First-principles data

| Compound | Space group | Method | Mean atomic volume [Å3/atom] |
|---|---|---|---|
| MgPb2Se4Sn | C2/m | DFT-HSE06 | 27 |